Calculated properties

- initially adsorbate-free Al(100) slab with Cl added at an areal density of 0.8 nm⁻², recoil ejection of Cl from the surface, 3.972 eV primary knock-on atom Cl in the topmost position, 2 Cl–Al bonds to the slab, directed along the normal toward vacuum, 1.27 nm² cell, 0 K, one simulation: r2SCAN molecular dynamics (remark: the fragment may still share charge with the slab where its flight was stopped) greatest force pulling the Cl back 1.56 eV/Å, rise of the Cl at the greatest force 0.76 Å, angle of its flight from the normal (as the Cl comes clear) 0 degrees, kinetic energy of its lateral motion (as the Cl comes clear) 0.00 eV, kinetic energy of the slab (as the Cl comes clear) 0.08 eV, largest displacement in the slab (as the Cl comes clear) 0.50 Å
- NH2/NH-terminated a-Si3N4, reconstructed, then dosed with HCl at 3.4 nm⁻², recoil ejection of Cl from the surface, kick along the outward normal to the Cl atom, which has no covalent bonds to the surface and lies 1.36 Å below the highest atom, 1.16 nm² cell at 0 K, one trajectory after a recoil of 5.67 eV: r2SCAN molecular dynamics (remark: a learned potential made the glass) greatest force pulling the Cl back 0.75 eV/Å, rise of the Cl at the greatest force 1.52 Å, angle of its flight from the normal (as the Cl comes clear) 4 degrees, kinetic energy of its lateral motion (as the Cl comes clear) 0.02 eV, kinetic energy of the slab (as the Cl comes clear) 0.07 eV, largest displacement in the slab (as the Cl comes clear) 0.42 Å
- bare α-Al2O3(0001) treated so that O is replaced by 2 Cl (2.9 per nm²), recoil ejection of Cl from the surface, Cl sitting 0.24 Å below the top atom, 2-fold coordinated to substrate Al, one run after a 7.816 eV kick straight out along the normal, lateral cell area 1.37 nm², 0 K: r2SCAN molecular dynamics (remark: the fragment may still share charge with the slab where its flight was stopped) greatest force pulling the Cl back 3.04 eV/Å, rise of the Cl at the greatest force 0.80 Å, angle of its flight from the normal (as the Cl comes clear) 7 degrees, kinetic energy of its lateral motion (as the Cl comes clear) 0.03 eV, kinetic energy of the slab (as the Cl comes clear) 0.35 eV, largest displacement in the slab (as the Cl comes clear) 0.82 Å